Computed values

IrPd₃Pt₁₂ [P4/mmm] by DFT (r2SCAN) => average volume per atom 15 Å3/atom
Mn3In2F8 [C2/m] by r²SCAN+U+rVV10 => average volume per atom 18 Å3/atom
Ti6FeRh [I4/mmm] by DFT (r2SCAN) => average volume per atom 16 Å3/atom
V₄SnGeN₂ [P6̄m2] by DFT (r2SCAN) => average volume per atom 13 Å3/atom
Cs₂ReI₂Cl₄ [I4/mmm] by r²SCAN+rVV10 => average volume per atom 33 Å3/atom
RbInNpCl₆ [P4₂nm] by r²SCAN+rVV10 => average volume per atom 36 Å3/atom
Ca₂Rh₅Ga₂Ge [P4/mbm] by DFT (r2SCAN) => average volume per atom 16 Å3/atom
BiCm₃O₇ [Cmcm] by DFT (r2SCAN) => average volume per atom 15 Å3/atom
Ca6MgCu2 [Immm] by DFT (r2SCAN) => average volume per atom 31 Å3/atom
PuRhPdAu [Pmmm] by DFT (r2SCAN) => average volume per atom 18 Å3/atom
CaMgTl₂ [Fm3̄m] by DFT (r2SCAN) => average volume per atom 26 Å3/atom
MgFe₄(PO₄)₄ [P1̄] by r²SCAN+U => average volume per atom 14 Å3/atom